First-principles data

At the HSE06 level, the wurtzite GaN(21-30) surface (terminated by GaN over GaN, from the bulk band edges) shows an ionization energy of 6.45 eV. Experiment gives GaN (P63mc) an ionisation energy of 7.5 eV (p-type; sum of electron affinity and band gap). At the HSE06 level, the hexagonal SrTiSi₃O₉(0001) surface (space group P-6c2, No. 188) (terminated by half a plane of SrTi over 3 O, from the bulk band edges) shows an ionization energy of 4.84 eV. At the HSE06 level, the orthorhombic ScVPt₂Sn₂(010) surface (space group Pmn2₁, No. 31) (terminated by ScSn over Pt, from the bulk band edges) shows an ionization energy of 4.03 eV. At the HSE06 level, the (001) surface of SrCu2(BO3)2 (space group I-42m) (ending in half a plane of Sr over CuO, from the bulk band edges) shows an ionization energy of 4.30 eV. At the HSE06 level, the monoclinic GdO₂(11-1) surface (space group C2/m, No. 12) (terminated by O over O and Gd, from the bulk band edges) shows an ionization energy of 6.56 eV. At the r²SCAN level, the triclinic In₄Sn₃O₁₂(10-4) surface (space group P1, No. 1) (terminated by O over 4 O, from the bulk band edges) shows an ionization energy of 7.20 eV. At the r²SCAN level, the (101) surface of Ti2Ni2GaSb (space group I-42d) (ending in half a plane of Ni over TiSb, Ni and TiGa, from the bulk band edges) shows an ionization energy of 4.50 eV. According to HSE06, the tetragonal NaS₂(110) surface (space group I-42d, No. 122) (terminated by S over 2 S, from the bulk band edges) has an ionization energy of 6.52 eV. According to r²SCAN, the orthorhombic Y₂Mo₃O₁₂(011) surface (space group Pbcn, No. 60) (terminated by O (out of 3 O) over O, MoO, O, O, O, 2 O (out of 3 O) and O, from the bulk band edges) has an ionization energy of 8.59 eV. At the HSE06 level, the cubic Ba₄MnSn₃O₁₂(110) surface (space group Im-3m, No. 229) (terminated by half a plane of O over Ba₂Sn₂O₂, from the bulk band edges) shows an ionization energy of 7.50 eV. According to r2SCAN+U, the cubic Cs₂KFeF₆(100) surface (space group Fm-3m, No. 225) (terminated by F over 2 Cs, from the bulk band edges) has an ionization energy of 6.33 eV. At the r2SCAN+U level, the monoclinic Ba₂CoSi₂O₇(110) surface (terminated by O over O and Si, from the bulk band edges) shows an ionization energy of 5.29 eV. According to HSE06, the tetragonal CaMnSn(101) surface (space group P4/nmm, No. 129) (terminated by Sn over Mn, from the bulk band edges) has an ionization energy of 4.61 eV. At the HSE06 level, the (100) surface of KEuPdO3 (space group C2/m) (ending in O over EuO, from the bulk band edges) shows an ionization energy of 3.98 eV. At the r²SCAN level, the (0001) surface of CaCrTeO6 (space group P-31c) (ending in half a plane of Ca over 3 O, from the bulk band edges) shows an ionization energy of 4.56 eV. According to r2SCAN+rVV10, the orthorhombic AsPO₄(100) surface (space group Pnma, No. 62) (terminated by O (out of PO) over P (out of PO) and 2 O, from the bulk band edges) has an ionization energy of 9.66 eV. At the HSE06 level, the (10-10) surface of BaZn2F6 (space group P-31m) (ending in half a plane of BaF2 over Zn, from the bulk band edges) shows an ionization energy of 8.99 eV. According to r²SCAN, the wurtzite-stannite Cu₂MnSiSe₄(110) surface (terminated by MnSe over CuSe, from the bulk band edges) has an ionization energy of 5.14 eV. At the HSE06 level, the monoclinic AgP₂(10-1) surface (space group P2₁/c, No. 14) (terminated by Ag over P, from the bulk band edges) shows an ionization energy of 4.81 eV. At the r²SCAN level, the tetragonal Ga₂GeSe(110) surface (space group I-42d, No. 122) (terminated by Ga over GeSe, from the bulk band edges) shows an ionization energy of 5.09 eV. At the HSE06 level, the orthorhombic Cd₄OS₃(110) surface (space group Pmn2₁, No. 31) (terminated by S over Cd and S, from the bulk band edges) shows an ionization energy of 6.87 eV. At the HSE06 level, the (110) surface of Cu2Ga2Se3S (space group C2) (ending in S over Ga, from the bulk band edges) shows an ionization energy of 5.85 eV. According to r²SCAN, the orthorhombic La₃NbO₇(001) surface (space group C222₁, No. 20) (terminated by La₂O₃ over O, from the bulk band edges) has an ionization energy of 4.16 eV. According to HSE06, the α-TeO₂(100) surface (space group P4₁2₁2, No. 92) (terminated by Te over O, from the bulk band edges) has an ionization energy of 6.48 eV.